* ordered Ge₀.₅Si₀.₅O₂ (P2₁): RPBE (remark: doubtful: it includes the strain energy of another functional's geometry) E_f -2.03 eV per atom
* ordered TiSi₀.₅Ge₀.₅ (Pmmm): BLYP (remark: doubtful: it includes the strain energy of another functional's geometry) E_f -0.23 eV per atom